Relaxed structures from a DFT study of these cases:
- Mo(CO)6 adsorbed on a full inhibitor layer of diethyl sulfide (bound by Et2S → C2H5S* + C2H5*; 2.2 per nm²) on bare TiN(100)
- the reaction [C2H5S]* + Mo(CO)6 → [C2H5S]Mo(CO)5* + CO at a full inhibitor layer of diethyl sulfide (bound by Et2S → C2H5S* + C2H5*; 2.2 per nm²) on bare TiN(100)
- the reaction Mo(CO)6 → Mo(CO)5* + CO* at a full inhibitor layer of diethyl sulfide (bound by Et2S → C2H5S* + C2H5*; 2.2 per nm²) on bare TiN(100)
- Mo(CO)6 adsorbed on a full inhibitor layer of diethyl sulfide (bound by Et2S → C2H5S* + C2H5*; 2.2 per nm²), less one molecule per cell, on bare TiN(100)
- the reaction [C2H5S]* + Mo(CO)6 → [C2H5S]Mo(CO)5* + CO at a full inhibitor layer of diethyl sulfide (bound by Et2S → C2H5S* + C2H5*; 2.2 per nm²), less one molecule per cell, on bare TiN(100)

They can include metastable forms and reference structures, such as a clean host or a free molecule. Learned potentials proposed many of the starting structures, and made any amorphous part.

A slab (C22H40MoN80O6S4Ti80), relaxed in r2SCAN+rVV10 with the first 80 atoms held:
233
Lattice="13.3585 0 0 0 13.3585 0 0 0 30" pbc="T T F"
N 0 0 6
N 6.679 0 6
Ti 4.676 0.668 6
Ti 11.355 0.668 6
N 2.672 1.336 6
N 9.351 1.336 6
Ti 0.668 2.004 6
Ti 7.347 2.004 6
N 5.343 2.672 6
N 12.023 2.672 6
Ti 3.34 3.34 6
Ti 10.019 3.34 6
N 1.336 4.008 6
N 8.015 4.008 6
Ti 6.011 4.676 6
Ti 12.691 4.676 6
N 4.008 5.343 6
N 10.687 5.343 6
Ti 2.004 6.011 6
Ti 8.683 6.011 6
N 0 6.679 6
N 6.679 6.679 6
Ti 4.676 7.347 6
Ti 11.355 7.347 6
N 2.672 8.015 6
N 9.351 8.015 6
Ti 0.668 8.683 6
Ti 7.347 8.683 6
N 5.343 9.351 6
N 12.023 9.351 6
Ti 3.34 10.019 6
Ti 10.019 10.019 6
N 1.336 10.687 6
N 8.015 10.687 6
Ti 6.011 11.355 6
Ti 12.691 11.355 6
N 4.008 12.023 6
N 10.687 12.023 6
Ti 2.004 12.691 6
Ti 8.683 12.691 6
Ti 0 0 8.112
Ti 6.679 0 8.112
N 4.676 0.668 8.112
N 11.355 0.668 8.112
Ti 2.672 1.336 8.112
Ti 9.351 1.336 8.112
N 0.668 2.004 8.112
N 7.347 2.004 8.112
Ti 5.343 2.672 8.112
Ti 12.023 2.672 8.112
N 3.34 3.34 8.112
N 10.019 3.34 8.112
Ti 1.336 4.008 8.112
Ti 8.015 4.008 8.112
N 6.011 4.676 8.112
N 12.691 4.676 8.112
Ti 4.008 5.343 8.112
Ti 10.687 5.343 8.112
N 2.004 6.011 8.112
N 8.683 6.011 8.112
Ti 0 6.679 8.112
Ti 6.679 6.679 8.112
N 4.676 7.347 8.112
N 11.355 7.347 8.112
Ti 2.672 8.015 8.112
Ti 9.351 8.015 8.112
N 0.668 8.683 8.112
N 7.347 8.683 8.112
Ti 5.343 9.351 8.112
Ti 12.023 9.351 8.112
N 3.34 10.019 8.112
N 10.019 10.019 8.112
Ti 1.336 10.687 8.112
Ti 8.015 10.687 8.112
N 6.011 11.355 8.112
N 12.691 11.355 8.112
Ti 4.008 12.023 8.112
Ti 10.687 12.023 8.112
N 2.004 12.691 8.112
N 8.683 12.691 8.112
Ti 4.706 0.64 10.236
Ti 11.358 0.679 10.213
N 2.681 1.331 10.238
N 9.342 1.336 10.246
Ti 0.65 1.993 10.196
Ti 7.322 1.991 10.245
Ti 3.366 3.346 10.212
N 1.331 4.016 10.238
N 8.02 4.004 10.247
Ti 6.013 4.668 10.219
Ti 12.641 4.675 10.229
Ti 2.03 6.038 10.23
Ti 8.73 6.007 10.245
N 6.682 6.68 10.245
N 13.356 6.674 10.25
Ti 4.627 7.335 10.228
N 2.668 8.02 10.242
Ti 0.684 8.673 10.233
Ti 7.359 8.7 10.215
N 5.34 9.35 10.245
Ti 3.333 10.014 10.234
Ti 10.032 10 10.208
N 1.335 10.685 10.25
Ti 5.993 11.386 10.237
Ti 12.7 11.353 10.215
N 4.003 12.018 10.247
N 10.68 12.025 10.242
Ti 2.024 12.676 10.231
Ti 8.636 12.674 10.229
N 0.004 0 10.26
N 6.68 0.001 10.251
N 5.343 2.668 10.272
N 12.018 2.669 10.265
Ti 10.031 3.358 10.25
N 4.011 5.338 10.264
N 10.69 5.351 10.255
Ti 11.342 7.356 10.253
N 9.347 8.017 10.274
N 12.034 9.347 10.259
N 8.008 10.684 10.264
Ti 2.679 1.319 12.223
Ti 9.336 1.315 12.243
N 0.723 2.032 12.224
Ti 1.337 4.004 12.207
Ti 6.68 6.674 12.217
Ti 5.329 9.336 12.232
N 10.062 10.038 12.223
Ti 10.707 12.011 12.229
N 11.298 0.634 12.275
N 7.342 2.016 12.344
N 3.285 3.309 12.256
Ti 8.041 4.01 12.296
N 6.058 4.699 12.265
N 12.704 4.659 12.34
Ti 13.354 6.678 12.254
N 0.672 8.667 12.305
N 7.285 8.653 12.257
N 3.336 10.011 12.34
Ti 1.318 10.696 12.26
N 12.705 11.4 12.284
N 1.987 12.699 12.347
N 8.687 12.668 12.339
Ti 13.347 0.049 12.364
N 4.67 0.668 12.376
Ti 12.028 2.636 12.368
Ti 5.327 2.72 12.36
N 10.031 3.319 12.387
Ti 4.019 5.315 12.377
N 2.001 5.994 12.381
N 8.682 6.032 12.389
N 4.673 7.336 12.382
N 11.362 7.376 12.393
Ti 9.332 8.062 12.364
Ti 8.026 10.678 12.369
N 6.01 11.338 12.394
Ti 6.67 0.003 12.522
Ti 10.691 5.341 12.523
Ti 12.038 9.367 12.465
Ti 3.996 12.009 12.542
Ti 2.664 7.998 12.553
S 12.968 1.467 14.517
S 8.739 9.619 14.548
C 6.934 0.213 14.649
H 8.848 1.287 14.622
O 8.009 3.974 14.57
S 4.746 4.115 14.577
C 10.908 5.409 14.671
H 12.77 6.566 14.7
C 2.484 8.172 14.675
H 6.494 8.779 14.652
S 12.324 10.179 14.716
C 3.722 12.018 14.667
H 2.42 0.393 14.847
H 2.732 2.817 14.795
H 6.294 1.062 14.917
H 1.866 9.061 14.861
H 2.94 11.28 14.896
H 12.962 4.826 15.004
H 10.202 6.178 15.017
H 1.883 7.319 15.012
H 8.97 12.913 15.001
H 11.202 13.288 15.046
C 8.349 0.442 15.14
H 4.145 0.749 15.092
H 10.559 4.447 15.068
H 1.983 5.177 15.096
H 4.649 11.63 15.11
H 6.509 12.688 15.139
C 12.311 5.683 15.184
H 4.357 9.145 15.167
C 3.361 0.009 15.268
H 4.418 7.38 15.3
C 7.198 9.17 15.397
C 3.28 3.491 15.462
C 3.784 8.258 15.461
C 11.742 0.689 15.618
H 11.15 8.291 15.65
C 7.914 3.943 15.719
H 6.766 10.089 15.802
H 11.026 1.456 15.918
C 2.368 4.603 15.943
C 11.915 8.971 16.027
H 7.767 7.198 16.057
H 8.411 0.711 16.204
H 12.82 8.393 16.229
H 3.637 2.88 16.294
H 12.353 5.909 16.258
H 3.197 13.328 16.353
H 1.517 4.187 16.488
C 7.417 8.141 16.487
H 3.62 8.345 16.543
H 13.131 12.658 16.505
H 2.895 5.301 16.594
C 12.417 0.061 16.823
H 6.484 7.954 17.022
H 10.539 10.269 17.063
H 8.169 8.482 17.201
C 11.434 9.683 17.279
H 12.945 0.813 17.411
H 11.672 12.941 17.464
O 5.701 1.456 17.598
C 6.431 2.331 17.63
Mo 7.736 3.921 17.747
C 6.102 5.172 17.685
H 12.201 10.356 17.665
O 5.175 5.833 17.753
C 9.081 5.474 17.883
C 9.311 2.638 18.033
O 9.861 6.299 17.986
H 11.193 8.954 18.057
O 10.179 1.941 18.288
C 7.524 3.945 19.795
O 7.4 3.968 20.929

A slab (C22H40MoN80O6S4Ti80), relaxed in r2SCAN+rVV10 with the first 80 atoms held:
233
Lattice="13.3585 0 0 0 13.3585 0 0 0 30" pbc="T T F"
N 0 0 6
N 6.679 0 6
Ti 4.676 0.668 6
Ti 11.355 0.668 6
N 2.672 1.336 6
N 9.351 1.336 6
Ti 0.668 2.004 6
Ti 7.347 2.004 6
N 5.343 2.672 6
N 12.023 2.672 6
Ti 3.34 3.34 6
Ti 10.019 3.34 6
N 1.336 4.008 6
N 8.015 4.008 6
Ti 6.011 4.676 6
Ti 12.691 4.676 6
N 4.008 5.343 6
N 10.687 5.343 6
Ti 2.004 6.011 6
Ti 8.683 6.011 6
N 0 6.679 6
N 6.679 6.679 6
Ti 4.676 7.347 6
Ti 11.355 7.347 6
N 2.672 8.015 6
N 9.351 8.015 6
Ti 0.668 8.683 6
Ti 7.347 8.683 6
N 5.343 9.351 6
N 12.023 9.351 6
Ti 3.34 10.019 6
Ti 10.019 10.019 6
N 1.336 10.687 6
N 8.015 10.687 6
Ti 6.011 11.355 6
Ti 12.691 11.355 6
N 4.008 12.023 6
N 10.687 12.023 6
Ti 2.004 12.691 6
Ti 8.683 12.691 6
Ti 0 0 8.112
Ti 6.679 0 8.112
N 4.676 0.668 8.112
N 11.355 0.668 8.112
Ti 2.672 1.336 8.112
Ti 9.351 1.336 8.112
N 0.668 2.004 8.112
N 7.347 2.004 8.112
Ti 5.343 2.672 8.112
Ti 12.023 2.672 8.112
N 3.34 3.34 8.112
N 10.019 3.34 8.112
Ti 1.336 4.008 8.112
Ti 8.015 4.008 8.112
N 6.011 4.676 8.112
N 12.691 4.676 8.112
Ti 4.008 5.343 8.112
Ti 10.687 5.343 8.112
N 2.004 6.011 8.112
N 8.683 6.011 8.112
Ti 0 6.679 8.112
Ti 6.679 6.679 8.112
N 4.676 7.347 8.112
N 11.355 7.347 8.112
Ti 2.672 8.015 8.112
Ti 9.351 8.015 8.112
N 0.668 8.683 8.112
N 7.347 8.683 8.112
Ti 5.343 9.351 8.112
Ti 12.023 9.351 8.112
N 3.34 10.019 8.112
N 10.019 10.019 8.112
Ti 1.336 10.687 8.112
Ti 8.015 10.687 8.112
N 6.011 11.355 8.112
N 12.691 11.355 8.112
Ti 4.008 12.023 8.112
Ti 10.687 12.023 8.112
N 2.004 12.691 8.112
N 8.683 12.691 8.112
Ti 4.707 0.638 10.238
Ti 11.356 0.68 10.212
N 2.682 1.331 10.239
N 9.341 1.335 10.247
Ti 0.65 1.994 10.197
Ti 7.323 1.99 10.246
Ti 3.366 3.346 10.211
N 1.332 4.016 10.237
N 8.02 4.004 10.245
Ti 6.014 4.669 10.22
Ti 12.642 4.674 10.227
Ti 2.03 6.036 10.23
Ti 8.73 6.009 10.242
N 6.683 6.68 10.244
N 13.357 6.674 10.249
Ti 4.628 7.335 10.227
Ti 11.342 7.355 10.248
N 2.668 8.021 10.242
Ti 0.684 8.674 10.232
Ti 7.359 8.699 10.219
N 5.34 9.351 10.247
Ti 3.333 10.017 10.232
Ti 10.031 9.996 10.211
Ti 5.994 11.384 10.243
Ti 12.698 11.356 10.212
N 4.003 12.019 10.247
N 10.678 12.024 10.243
Ti 2.023 12.677 10.231
Ti 8.634 12.672 10.237
N 0.003 0.001 10.259
N 6.68 -0.001 10.254
N 5.343 2.667 10.272
N 12.019 2.668 10.264
Ti 10.03 3.358 10.25
N 4.011 5.337 10.263
N 10.691 5.35 10.254
N 9.348 8.016 10.269
N 12.034 9.347 10.261
N 1.334 10.685 10.251
N 8.008 10.681 10.277
Ti 2.679 1.319 12.224
Ti 9.335 1.317 12.245
N 0.724 2.032 12.224
Ti 1.338 4.005 12.206
Ti 6.681 6.68 12.216
Ti 5.32 9.338 12.236
N 10.063 10.042 12.23
Ti 10.702 12.014 12.229
N 11.297 0.634 12.274
N 7.343 2.016 12.343
N 3.287 3.309 12.254
Ti 8.041 4.013 12.293
N 6.058 4.7 12.265
N 12.706 4.657 12.334
Ti 13.355 6.678 12.253
N 0.673 8.664 12.302
N 7.279 8.652 12.262
N 3.335 10.019 12.331
Ti 1.314 10.696 12.265
N 12.701 11.405 12.27
N 1.984 12.7 12.346
Ti 13.346 0.05 12.362
N 4.671 0.669 12.371
Ti 12.029 2.637 12.367
Ti 5.327 2.721 12.358
N 10.032 3.319 12.387
Ti 4.021 5.317 12.378
N 2.001 5.995 12.389
N 8.687 6.032 12.385
N 4.672 7.333 12.372
N 11.365 7.375 12.386
Ti 9.35 8.049 12.379
Ti 8.024 10.65 12.374
N 6.007 11.335 12.404
N 8.686 12.663 12.355
Ti 6.673 0 12.531
Ti 10.696 5.337 12.515
Ti 2.659 7.994 12.532
Ti 12.043 9.37 12.455
Ti 3.993 12.01 12.543
S 12.955 1.482 14.518
O 8.022 4.037 14.538
S 8.867 9.369 14.544
H 8.814 1.347 14.619
S 4.733 4.132 14.584
C 2.571 8.258 14.649
C 6.915 0.246 14.658
C 10.945 5.424 14.661
H 12.81 6.581 14.669
S 12.413 10.222 14.692
C 3.708 12.07 14.666
H 2.397 0.445 14.798
H 2.646 2.946 14.765
H 6.744 8.25 14.799
H 1.933 9.133 14.831
H 6.255 1.083 14.92
H 4.497 9.252 14.866
H 2.928 11.334 14.905
H 13.003 4.843 14.989
H 10.247 6.204 14.995
H 8.958 12.988 15.049
H 4.12 0.81 15.05
H 10.595 4.47 15.075
H 2.035 7.401 15.076
H 4.632 11.698 15.125
H 11.187 13.309 15.053
C 3.337 0.072 15.234
C 8.322 0.51 15.157
C 12.352 5.702 15.162
H 4.525 7.52 15.248
H 6.507 12.715 15.153
H 2.055 5.319 15.262
C 3.922 8.429 15.322
C 3.253 3.535 15.464
C 7.526 8.585 15.492
C 11.713 0.726 15.616
C 7.959 4.139 15.685
H 11.337 8.314 15.69
H 10.988 1.495 15.886
H 7.949 7.692 15.961
C 12.101 9.015 16.028
C 2.43 4.665 16.052
H 6.525 10.414 16.063
H 8.368 0.81 16.214
H 3.59 2.844 16.239
H 12.403 5.941 16.232
H 13.03 8.462 16.192
H 3.161 0.056 16.317
H 3.843 8.686 16.385
C 6.956 9.529 16.537
H 1.573 4.264 16.6
H 13.093 12.725 16.559
H 3.024 5.279 16.732
C 12.369 0.131 16.848
H 6.171 9.039 17.116
H 10.726 10.268 17.116
H 7.738 9.862 17.22
C 11.656 9.725 17.294
H 12.885 0.899 17.425
C 6.279 5.645 17.546
O 5.438 6.415 17.535
H 11.617 13.023 17.488
O 5.677 1.891 17.599
C 6.438 2.739 17.633
H 12.41 10.438 17.629
Mo 7.81 4.277 17.702
C 9.187 5.804 17.76
O 9.954 6.647 17.814
C 9.348 2.95 18.007
H 11.487 9.001 18.094
O 10.21 2.239 18.239
C 7.591 4.383 19.751
O 7.465 4.439 20.883

A slab (C16H40N80S4Ti80), relaxed in r2SCAN+rVV10 with the first 80 atoms held:
220
Lattice="13.3585 0 0 0 13.3585 0 0 0 25" pbc="T T F"
N 0 0 6
N 6.679 0 6
Ti 4.676 0.668 6
Ti 11.355 0.668 6
N 2.672 1.336 6
N 9.351 1.336 6
Ti 0.668 2.004 6
Ti 7.347 2.004 6
N 5.343 2.672 6
N 12.023 2.672 6
Ti 3.34 3.34 6
Ti 10.019 3.34 6
N 1.336 4.008 6
N 8.015 4.008 6
Ti 6.011 4.676 6
Ti 12.691 4.676 6
N 4.008 5.343 6
N 10.687 5.343 6
Ti 2.004 6.011 6
Ti 8.683 6.011 6
N 0 6.679 6
N 6.679 6.679 6
Ti 4.676 7.347 6
Ti 11.355 7.347 6
N 2.672 8.015 6
N 9.351 8.015 6
Ti 0.668 8.683 6
Ti 7.347 8.683 6
N 5.343 9.351 6
N 12.023 9.351 6
Ti 3.34 10.019 6
Ti 10.019 10.019 6
N 1.336 10.687 6
N 8.015 10.687 6
Ti 6.011 11.355 6
Ti 12.691 11.355 6
N 4.008 12.023 6
N 10.687 12.023 6
Ti 2.004 12.691 6
Ti 8.683 12.691 6
Ti 0 0 8.112
Ti 6.679 0 8.112
N 4.676 0.668 8.112
N 11.355 0.668 8.112
Ti 2.672 1.336 8.112
Ti 9.351 1.336 8.112
N 0.668 2.004 8.112
N 7.347 2.004 8.112
Ti 5.343 2.672 8.112
Ti 12.023 2.672 8.112
N 3.34 3.34 8.112
N 10.019 3.34 8.112
Ti 1.336 4.008 8.112
Ti 8.015 4.008 8.112
N 6.011 4.676 8.112
N 12.691 4.676 8.112
Ti 4.008 5.343 8.112
Ti 10.687 5.343 8.112
N 2.004 6.011 8.112
N 8.683 6.011 8.112
Ti 0 6.679 8.112
Ti 6.679 6.679 8.112
N 4.676 7.347 8.112
N 11.355 7.347 8.112
Ti 2.672 8.015 8.112
Ti 9.351 8.015 8.112
N 0.668 8.683 8.112
N 7.347 8.683 8.112
Ti 5.343 9.351 8.112
Ti 12.023 9.351 8.112
N 3.34 10.019 8.112
N 10.019 10.019 8.112
Ti 1.336 10.687 8.112
Ti 8.015 10.687 8.112
N 6.011 11.355 8.112
N 12.691 11.355 8.112
Ti 4.008 12.023 8.112
Ti 10.687 12.023 8.112
N 2.004 12.691 8.112
N 8.683 12.691 8.112
Ti 4.705 0.64 10.238
Ti 11.355 0.68 10.214
N 2.68 1.331 10.24
N 9.34 1.334 10.247
Ti 0.645 1.995 10.2
Ti 7.317 1.975 10.234
Ti 3.365 3.342 10.213
Ti 10.045 3.353 10.24
N 1.331 4.015 10.24
N 8.021 4.004 10.245
Ti 5.999 4.673 10.206
Ti 12.641 4.675 10.229
Ti 2.033 6.034 10.231
Ti 8.736 6.023 10.232
N -0.001 6.673 10.249
N 6.683 6.681 10.243
Ti 4.629 7.336 10.227
Ti 11.344 7.353 10.248
N 2.668 8.02 10.241
Ti 0.684 8.674 10.232
Ti 7.358 8.699 10.217
N 5.34 9.352 10.247
Ti 3.332 10.016 10.232
Ti 10.031 9.993 10.212
Ti 5.994 11.388 10.243
Ti 12.699 11.357 10.213
N 4.003 12.018 10.247
N 10.678 12.023 10.244
Ti 2.023 12.677 10.232
Ti 8.638 12.672 10.237
N 0.002 0.001 10.261
N 5.343 2.667 10.272
N 12.021 2.668 10.265
N 4.008 5.337 10.264
N 10.69 5.35 10.252
N 9.349 8.019 10.27
N 12.035 9.347 10.261
N 1.334 10.685 10.251
N 8.008 10.681 10.277
N 6.679 13.355 10.255
Ti 2.679 1.319 12.227
Ti 9.334 1.319 12.248
N 0.721 2.031 12.227
Ti 1.339 4.005 12.21
Ti 8.035 4.01 12.228
Ti 6.685 6.681 12.216
Ti 5.321 9.337 12.235
N 10.065 10.042 12.231
Ti 10.701 12.014 12.229
N 11.296 0.636 12.278
N 7.344 2.029 12.348
N 3.287 3.308 12.262
N 6.071 4.698 12.251
N 12.702 4.659 12.339
Ti 13.352 6.675 12.252
N 0.675 8.662 12.302
N 7.28 8.651 12.261
N 3.335 10.017 12.333
Ti 1.315 10.695 12.266
N 12.701 11.405 12.272
N 1.984 12.699 12.346
Ti 13.344 0.05 12.364
N 4.672 0.67 12.372
Ti 12.03 2.639 12.371
Ti 5.332 2.72 12.365
N 10.019 3.324 12.392
Ti 4.025 5.314 12.377
N 2.003 5.994 12.388
N 8.681 6.02 12.391
N 4.675 7.333 12.371
N 11.366 7.374 12.387
Ti 9.353 8.053 12.38
Ti 8.023 10.651 12.376
N 6.008 11.335 12.403
N 8.686 12.664 12.351
Ti 6.672 -0.001 12.529
Ti 10.683 5.334 12.531
Ti 2.66 7.992 12.535
Ti 12.045 9.372 12.455
Ti 3.994 12.008 12.542
S 12.966 1.491 14.522
S 8.864 9.383 14.539
H 8.79 1.402 14.604
S 4.817 4.146 14.553
C 6.934 0.232 14.653
C 10.887 5.44 14.671
H 12.83 6.454 14.713
C 2.569 8.231 14.656
S 12.424 10.208 14.693
C 3.711 12.056 14.664
H 2.394 0.426 14.799
H 2.782 2.89 14.843
H 6.753 8.25 14.802
H 1.941 9.113 14.837
H 6.252 1.04 14.944
H 4.504 9.197 14.907
H 2.937 11.314 14.904
H 12.899 4.712 15.038
H 10.254 6.284 14.978
H 9 13.037 15.002
H 11.163 0.02 15.108
C 8.339 0.537 15.135
H 4.115 0.795 15.056
H 10.436 4.535 15.099
H 2.015 7.379 15.068
H 4.64 11.69 15.119
H 6.568 12.676 15.134
C 3.333 0.055 15.236
H 2.106 5.261 15.221
C 12.302 5.612 15.201
H 4.508 7.466 15.282
C 3.912 8.381 15.351
C 3.378 3.538 15.495
C 7.527 8.602 15.495
H 11.36 8.267 15.631
C 11.744 0.761 15.662
H 11.063 1.553 15.981
C 2.521 4.666 16.038
H 7.955 7.722 15.981
C 12.115 8.964 15.996
H 6.49 10.424 16.029
H 8.391 0.825 16.193
H 13.046 8.415 16.153
H 3.154 0.035 16.319
H 3.763 2.909 16.3
H 12.345 5.848 16.272
H 3.816 8.638 16.413
C 6.941 9.558 16.519
H 13.108 12.681 16.513
H 1.69 4.265 16.622
H 3.102 5.338 16.672
C 12.433 0.112 16.849
H 6.17 9.063 17.112
H 10.724 10.183 17.103
H 7.718 9.922 17.194
C 11.651 9.635 17.277
H 13.011 0.845 17.415
H 11.692 13.022 17.516
H 12.4 10.338 17.646
H 11.472 8.886 18.053

A slab (C22H40MoN80O6S4Ti80), relaxed in r2SCAN+rVV10 with the first 80 atoms held:
233
Lattice="13.3585 0 0 0 13.3585 0 0 0 30" pbc="T T F"
N 0 0 6
N 6.679 0 6
Ti 4.676 0.668 6
Ti 11.355 0.668 6
N 2.672 1.336 6
N 9.351 1.336 6
Ti 0.668 2.004 6
Ti 7.347 2.004 6
N 5.343 2.672 6
N 12.023 2.672 6
Ti 3.34 3.34 6
Ti 10.019 3.34 6
N 1.336 4.008 6
N 8.015 4.008 6
Ti 6.011 4.676 6
Ti 12.691 4.676 6
N 4.008 5.343 6
N 10.687 5.343 6
Ti 2.004 6.011 6
Ti 8.683 6.011 6
N 0 6.679 6
N 6.679 6.679 6
Ti 4.676 7.347 6
Ti 11.355 7.347 6
N 2.672 8.015 6
N 9.351 8.015 6
Ti 0.668 8.683 6
Ti 7.347 8.683 6
N 5.343 9.351 6
N 12.023 9.351 6
Ti 3.34 10.019 6
Ti 10.019 10.019 6
N 1.336 10.687 6
N 8.015 10.687 6
Ti 6.011 11.355 6
Ti 12.691 11.355 6
N 4.008 12.023 6
N 10.687 12.023 6
Ti 2.004 12.691 6
Ti 8.683 12.691 6
Ti 0 0 8.112
Ti 6.679 0 8.112
N 4.676 0.668 8.112
N 11.355 0.668 8.112
Ti 2.672 1.336 8.112
Ti 9.351 1.336 8.112
N 0.668 2.004 8.112
N 7.347 2.004 8.112
Ti 5.343 2.672 8.112
Ti 12.023 2.672 8.112
N 3.34 3.34 8.112
N 10.019 3.34 8.112
Ti 1.336 4.008 8.112
Ti 8.015 4.008 8.112
N 6.011 4.676 8.112
N 12.691 4.676 8.112
Ti 4.008 5.343 8.112
Ti 10.687 5.343 8.112
N 2.004 6.011 8.112
N 8.683 6.011 8.112
Ti 0 6.679 8.112
Ti 6.679 6.679 8.112
N 4.676 7.347 8.112
N 11.355 7.347 8.112
Ti 2.672 8.015 8.112
Ti 9.351 8.015 8.112
N 0.668 8.683 8.112
N 7.347 8.683 8.112
Ti 5.343 9.351 8.112
Ti 12.023 9.351 8.112
N 3.34 10.019 8.112
N 10.019 10.019 8.112
Ti 1.336 10.687 8.112
Ti 8.015 10.687 8.112
N 6.011 11.355 8.112
N 12.691 11.355 8.112
Ti 4.008 12.023 8.112
Ti 10.687 12.023 8.112
N 2.004 12.691 8.112
N 8.683 12.691 8.112
Ti 4.7 0.648 10.233
Ti 11.342 0.67 10.228
N 2.671 1.327 10.242
Ti 0.633 2.008 10.213
Ti 7.324 1.984 10.231
Ti 3.356 3.346 10.207
Ti 10.057 3.348 10.233
N 1.328 4.014 10.245
N 8.021 4 10.239
Ti 5.995 4.671 10.207
Ti 12.647 4.67 10.216
N 10.687 5.348 10.238
Ti 2.026 6.03 10.238
Ti 8.728 6.002 10.205
N 6.684 6.689 10.234
Ti 4.633 7.344 10.218
Ti 11.363 7.349 10.226
N 9.355 8.022 10.238
Ti 7.361 8.731 10.216
N 5.341 9.356 10.248
Ti 10.03 10.031 10.236
N 1.336 10.684 10.22
Ti 6 11.389 10.241
N 4.007 12.02 10.242
Ti 8.643 12.661 10.247
N 6.681 0.006 10.254
N 9.341 1.333 10.253
N 5.34 2.669 10.269
N 12.019 2.667 10.258
N 4.006 5.34 10.261
N 0.008 6.679 10.25
N 2.671 8.022 10.254
Ti 0.692 8.706 10.261
N 12.03 9.346 10.268
Ti 3.325 10.023 10.262
N 8.012 10.69 10.263
Ti 12.7 11.33 10.267
N 10.682 12.026 10.26
Ti 2.023 12.648 10.25
N 0.001 13.35 10.257
Ti 2.67 1.318 12.223
N 3.279 3.307 12.249
Ti 1.327 3.995 12.229
Ti 8.03 4.02 12.23
Ti 6.685 6.683 12.197
Ti 9.347 8.018 12.237
Ti 13.336 0.038 12.261
N 11.33 0.66 12.306
Ti 9.351 1.327 12.259
N 0.692 2.005 12.293
N 7.34 2.043 12.318
N 6.07 4.707 12.259
N 12.685 4.69 12.335
N 8.669 6.028 12.299
Ti 0.01 6.681 12.254
N 4.696 7.326 12.321
N 11.353 7.324 12.292
N 0.679 8.654 12.344
N 7.34 8.669 12.313
Ti 5.346 9.344 12.252
N 3.366 10.014 12.334
N 10.022 10.009 12.331
Ti 1.321 10.696 12.344
N 6.001 11.367 12.337
Ti 10.704 12.008 12.311
N 4.668 0.681 12.369
Ti 5.325 2.734 12.366
Ti 12.026 2.665 12.45
N 10.02 3.332 12.37
Ti 4.023 5.31 12.372
N 2.008 5.997 12.398
N 12.668 11.367 12.356
N 2.01 12.719 12.353
N 8.676 12.691 12.35
Ti 6.672 0.036 12.528
Ti 10.675 5.352 12.501
Ti 2.71 7.984 12.536
Ti 12.009 9.334 12.465
Ti 8.009 10.68 12.509
Ti 4.016 12.015 12.554
H 8.699 1.695 14.471
H 12.544 6.695 14.528
C 1.115 10.865 14.47
C 6.936 0.406 14.627
H 8.651 3.954 14.622
S 4.762 4.128 14.554
C 10.299 5.417 14.615
H 4.961 9.306 14.577
O 11.004 12.2 14.644
S 12.683 2.287 14.746
C 3.103 8.11 14.66
H 7.501 8.107 14.748
C 4.006 11.987 14.682
H 2.788 2.761 14.77
H 0.616 7.75 14.763
H 9.259 8.45 14.769
S 11.918 8.992 14.844
H 6.197 1.17 14.898
H 8.156 5.628 14.928
H 5.188 7.571 14.933
S 7.938 10.463 14.871
H 9.032 0.016 14.987
H 2.426 0.096 15.022
H 11.128 4.822 15.02
H 10.445 6.446 14.968
H 2.421 8.875 15.048
H 3.456 11.096 14.999
H 5.042 11.81 14.987
H 4.064 0.753 15.086
C 8.32 0.837 15.064
C 8.954 4.902 15.107
H 1.935 5.083 15.112
H 2.794 7.161 15.114
C 12.968 7.526 15.12
C 4.527 8.427 15.095
C 8.286 8.705 15.22
H 6.661 12.845 15.155
C 3.455 13.24 15.34
H 10.417 2.769 15.408
C 3.317 3.449 15.44
O 0.928 11.107 15.578
C 11.664 12.223 15.597
C 11.277 2.343 15.921
C 2.36 4.512 15.944
H 8.364 1.207 16.096
H 11.027 1.31 16.174
H 8.933 4.673 16.179
H 4.608 8.702 16.153
H 3.704 2.849 16.266
H 3.436 13.181 16.435
H 1.536 4.04 16.483
H 2.865 5.217 16.607
C 13.01 7.108 16.579
H 0.23 6.188 16.689
C 8.346 8.426 16.709
H 11.812 4.174 16.948
H 8.577 7.372 16.885
H 12.005 6.936 16.967
C 0.613 0.419 17.106
C 11.592 3.131 17.181
H 0.124 7.882 17.186
H 7.388 8.654 17.179
H 9.116 9.029 17.186
Mo 12.893 12.027 17.196
O 1.229 1.363 17.304
H 12.45 2.718 17.709
C 11.872 10.354 17.771
H 10.736 3.102 17.86
O 11.296 9.499 18.265
C 11.673 12.993 18.376
C 0.808 11.554 18.74
O 10.946 0.222 19.049
O 1.487 11.269 19.613
